Calculated properties

HSE06 gives a substitutional Fe impurity at the Ir site (Fe_Ir) in tetragonal TaIrNiZn in I-4m2 (1 out of 8) an energy of substitution of 2.82 eV.

HSE06 gives a substitutional As impurity at the O site (As_O) in rhombohedral cadmium metastannate (1 out of 24) (remark: doubtful: it includes the strain energy of another functional's geometry) an energy of substitution of 6.03 eV.

BEEF-vdW gives Au substituting for Cu (site 2 of 2) in Ag5Cu3 in Pmm2 (1 in 12) (remark: doubtful: it includes the strain energy of another functional's geometry) an energy of substitution of -0.16 eV.

r²SCAN+D3(BJ) gives a substitutional As impurity at the Te site (As_Te) in rhombohedral MgTe (magnesium telluride) in R-3m (1 out of 14) an energy of substitution of 1.92 eV.

HSE06 predicts that a substitutional Cd impurity at the Hf site (Cd_Hf) in tetragonal HfNi2Si2 in I4/mmm (1 out of 5) (remark: doubtful: it includes the strain energy of another functional's geometry) has an energy of substitution of 3.59 eV.

r2SCAN predicts that a substitutional Au impurity at the Pd site (Au_Pd) in L12 PdCu3 in Pm-3m (1 out of 8) has an energy of substitution of 0.10 eV.

r2SCAN predicts that a substitutional Fe impurity at the Si site (Fe_Si) in wurtz-stannite Cu2HgSiSe4 (1 out of 4) has an energy of substitution of 0.61 eV.

MACE-MPA-0+D3(BJ) (machine-learned potential) gives a substitutional P impurity at the O site (P_O) in cubic antiperovskite Ba3SnO (1 out of 8) an energy of substitution of 5.01 eV.

r2SCAN predicts that a substitutional Se impurity at the Ag site (Se_Ag) in delafossite silver indium oxide (1 out of 16) has an energy of substitution of 0.92 eV.

r2SCAN gives a substitutional Cr impurity at the vanadium site (Cr_V) in A15 V3Co (1 out of 24) an energy of substitution of 0.67 eV.

MACE-MPA-0 (machine-learned potential) gives a substitutional Li impurity at the Ge site (Li_Ge) (site 2 of 3) in trigonal SnGeSe2 in P3m1 (1 out of 9) an energy of substitution of -1.76 eV.

LDA predicts that a substitutional Ag impurity at the Pd site (Ag_Pd) (site 3 of 4) in tetragonal Pd9NiIn2 in P4/mmm (1 out of 18) (remark: doubtful: it includes the strain energy of another functional's geometry) has an energy of substitution of 0.35 eV.